Computed values

## Ti3GeN2 in P6_3/mmc, No. 194, neutral vacancy on the Ge sublattice, 48 atoms per supercell
HSE03 results
density of electronic states g(E) within roughly 0.4 eV on either side of the Fermi level: 0.402 states/eV per atom

## NbWV2O8 in Cm, No. 8
SOGGA results
density of electronic states g(E) within roughly 0.4 eV on either side of the Fermi level: 0.442 states/eV per atom
spin polarisation near the Fermi level: 74.53 %
maximum spin magnetic moment on a single atom: 1.908 μ_B

## Mg2NiS2O2 in Cmmm, No. 65
BEEF-vdW results
density of electronic states g(E) within roughly 0.4 eV on either side of the Fermi level: 0.313 states/eV per atom
spin polarisation near the Fermi level: 24.66 %
maximum spin magnetic moment on a single atom: 0.491 μ_B

## Ba2Mg6Ge3 in P31m, No. 157
r2SCAN+SOC results
density of electronic states g(E) within roughly 0.4 eV on either side of the Fermi level: 0.357 states/eV per atom

## HfTi2CrC4 in P-1, No. 2
r2SCAN meta-GGA results
density of electronic states g(E) within roughly 0.4 eV on either side of the Fermi level: 0.290 states/eV per atom
spin polarisation near the Fermi level: 53.09 %
maximum spin magnetic moment on a single atom: 1.986 μ_B

## IrCoNi2Al4 in Pmm2, No. 25
DFT (PBEsol) results
remark: doubtful: the average over energy may be far from the value at the Fermi level itself, and can even change the other way
density of electronic states g(E) within roughly 0.4 eV on either side of the Fermi level: 0.470 states/eV per atom

## Rh7In in Fm-3m, No. 225
HISS results
density of electronic states g(E) within roughly 0.4 eV on either side of the Fermi level: 0.607 states/eV per atom

## Hf9In2Al in P4/mmm, neutral Al-on-In antisite, 24-atom cell
r2SCAN+SOC results
density of electronic states g(E) within roughly 0.4 eV on either side of the Fermi level: 0.819 states/eV per atom

## CdTiAlGa in Pmm2, No. 25
DFT-LDA results
density of electronic states g(E) within roughly 0.4 eV on either side of the Fermi level: 0.397 states/eV per atom

## HfSb2 (hafnium diantimonide) in Pnnm, No. 58
HISS results
density of electronic states g(E) within roughly 0.4 eV on either side of the Fermi level: 0.198 states/eV per atom

## V7Ni in Im-3m, No. 229, Cu atom occupying a Ni lattice site, 1 of 4 replaced
rev-vdW-DF2 results
density of electronic states g(E) within roughly 0.4 eV on either side of the Fermi level: 1.394 states/eV per atom

## Mn5Al8 in R3m, No. 160, Zn atom occupying an Al lattice site (next to 8 Al and 3 Mn), 1 of 16 replaced
optPBE-vdW results
density of electronic states g(E) within roughly 0.4 eV on either side of the Fermi level: 0.679 states/eV per atom
spin polarisation near the Fermi level: -12.46 %
net spin magnetisation per cell: 3.674 μ_B
maximum spin magnetic moment on a single atom: 1.552 μ_B

## WMn2 in P6_3/mmc, No. 194
DFT-LDA results
density of electronic states g(E) within roughly 0.4 eV on either side of the Fermi level: 1.278 states/eV per atom

## HfZrPtAu in P4mm, No. 99
r2SCAN+SOC results
density of electronic states g(E) within roughly 0.4 eV on either side of the Fermi level: 0.702 states/eV per atom
ΔE_mix vs. P4mm HfZrAu2 and P4mm HfZrPt2: 18.44 meV/atom

## CrRh4CuGa2 in P4/mmm, No. 123
vdW-DF-cx results
density of electronic states g(E) within roughly 0.4 eV on either side of the Fermi level: 0.674 states/eV per atom
maximum spin magnetic moment on a single atom: 2.287 μ_B

## Sc6Pt4AlGa in C2/m, No. 12
GAM results
density of electronic states g(E) within roughly 0.4 eV on either side of the Fermi level: 0.631 states/eV per atom

## Ca2PtAl3 in R-3m, No. 166, Mg atom occupying a Ca lattice site, with 25% magnesium
OFR2 results
density of electronic states g(E) within roughly 0.4 eV on either side of the Fermi level: 0.415 states/eV per atom

## Ni12AlSi3 in P4/mmm, Pt substituting for Ni (site 3 of 5), 8.33% Pt
r2SCAN+rVV10 results
density of electronic states g(E) within roughly 0.4 eV on either side of the Fermi level: 0.703 states/eV per atom

## PdPt7Te12 in Pm, No. 6
DFT (PBEsol) results
density of electronic states g(E) within roughly 0.4 eV on either side of the Fermi level: 0.348 states/eV per atom
ΔE_mix vs. R-3m Pt2Te3 and R-3m Pd2Te3: 4.542 meV/atom

## TiNbSi4 in C2/m, No. 12
DFT-LDA results
density of electronic states g(E) within roughly 0.4 eV on either side of the Fermi level: 0.422 states/eV per atom

## GeSi3C3Sn in P1, No. 1, neutral interstitial Sn, 32 atoms per supercell
DFT (PBEsol) results
density of electronic states g(E) within roughly 0.4 eV on either side of the Fermi level: 0.161 states/eV per atom

## Hf2Ti3CN4 in I4mm, No. 107
r2SCAN+D3(BJ) results
density of electronic states g(E) within roughly 0.4 eV on either side of the Fermi level: 0.356 states/eV per atom

## RuBi2 in Pnnm, No. 58
r2SCAN meta-GGA results
density of electronic states g(E) within roughly 0.4 eV on either side of the Fermi level: 0.322 states/eV per atom
shear modulus (VRH average): 64.08 GPa
aggregate Young's modulus Y (VRH): 159.2 GPa
polycrystalline Poisson's ratio ν (Hill average): 0.242
longitudinal wave speed cL in a polycrystal: 3.972 km/s
aggregate shear-wave velocity VS: 2.317 km/s

## Zr2PdNi3Al2 in P3m1, No. 156, Sn atom occupying an Al lattice site (next to 3 Ni and 3 Pd), 1 of 8 replaced
MS0 results
density of electronic states g(E) within roughly 0.4 eV on either side of the Fermi level: 0.571 states/eV per atom